Calculated properties

C7H6K3N3O4PbS3 (No. 11) | r2SCAN+rVV10 | electron band mass 1.50 mₑ
Na8OBr3Cl3 (No. 166) | r2SCAN+rVV10 | electron band mass 0.48 mₑ
Ca3SbAs (No. 64) | r2SCAN+rVV10 | electron band mass 0.22 mₑ
Cs2Tl2CdF6 (C2/m) | DFT (r2SCAN) | electron band mass 0.85 mₑ
Pb2CuCl6 (No. 14) | r2SCAN+rVV10 | electron band mass 16.00 mₑ
CsVI3 (P63/mmc) | r2SCAN+U+rVV10 | electron band mass 3.50 mₑ
In2ThCl6 (P21/c) | r2SCAN+rVV10 | electron band mass 7.60 mₑ
V(CN2)F (No. 63) | r2SCAN+rVV10 | electron band mass 2.60 mₑ
Ca2CeF8 (C2/m) | DFT (r2SCAN) | electron band mass 16.00 mₑ
C12H8Cl2MnN4 (No. 14) | r2SCAN+rVV10 | electron band mass 4.90 mₑ
PaICl6 (No. 2) | r2SCAN+rVV10 | electron band mass 5.80 mₑ
C15H10Cl2N2O2 (P-1) | r2SCAN+rVV10 | electron band mass 4.30 mₑ
Ag3RuBr2F6 (C2/m) | DFT (r2SCAN) | electron band mass 15.00 mₑ
PtSn3S8 (No. 166) | r2SCAN+rVV10 | electron band mass 0.49 mₑ
K7O2I2Cl (No. 139) | r2SCAN+rVV10 | electron band mass 0.42 mₑ
SrMnOS (No. 62) | DFT (r2SCAN) | electron band mass 0.51 mₑ
AgTaO3 (R-3c) | DFT (r2SCAN) | electron band mass 0.49 mₑ
LiNi2AtO6 (No. 146) | r2SCAN+U | electron band mass 0.61 mₑ
C11H18O3 (P21) | r2SCAN+rVV10 | electron band mass 3.50 mₑ
Ba2HgO2Br2 (No. 12) | r2SCAN+rVV10 | electron band mass 0.57 mₑ
Tl3Pb2NpS6 (No. 12) | r2SCAN+rVV10 | electron band mass 3.80 mₑ
ZnBrCl (No. 36) | r2SCAN+rVV10 | electron band mass 0.36 mₑ
RbClF6 (R-3) | DFT (r2SCAN) | electron band mass 7.30 mₑ
LiNb3O8 (lithium triniobate) (No. 63) | DFT (r2SCAN) | electron band mass 1.10 mₑ
Ga2Se2S (No. 9) | DFT (r2SCAN) | electron band mass 0.23 mₑ
K2BeSe2 (Ibam) | r2SCAN+rVV10 | electron band mass 0.29 mₑ
La6RuBr10 (No. 2) | r2SCAN+rVV10 | electron band mass 6.40 mₑ
Rb4BeH6 (No. 8) | DFT (r2SCAN) | electron band mass 1.40 mₑ
LiY2IrO6 (No. 14) | DFT (r2SCAN) | electron band mass 6.60 mₑ
Sr6Bi3As (P21/c) | r2SCAN+rVV10 | electron band mass 0.14 mₑ
OsCd2H6 (No. 225) | DFT (r2SCAN) | electron band mass 0.59 mₑ
KHF2 (potassium bifluoride) (No. 166) | DFT (r2SCAN) | electron band mass 0.66 mₑ